Computed values

- monoclinic ZrO2 in P21/c, N on O's site next to Sc on Zr's site, charge +1, spin 1/2, on the O site with 3 Zr at a mean 2.09 Å, about C1 symmetry, nucleus: O with 2 Zr at 2.03 to 2.12 Å and 1 Sc at 2.12 Å, 2.65 Å from the atom with the most spin: HSE06 smallest-magnitude principal value of the ¹⁷O hyperfine tensor -0.90 MHz, ¹⁷O principal hyperfine coupling constant (middle by magnitude) -1.36 MHz, ¹⁷O A-tensor eigenvalue of largest magnitude -11.8 MHz, core-polarization contribution to the ¹⁷O isotropic hyperfine coupling constant 2.74 MHz
- bare (110) face of InP, Cl atom (bonded to P and In of the surface) of reacted ClF3 (split into Cl (on In and P), 2 × F (on In) and F (on P)), θ = 0.68 nm⁻²: r2SCAN ΔSCF on r2SCAN+rVV10 geometries (remark: its lab check passed, but had no case like this; other products may be lower) Cl 2p3/2 binding energy (referenced to the vacuum level of the adsorbate-free surface, calibrated to one measured line) 204.91 eV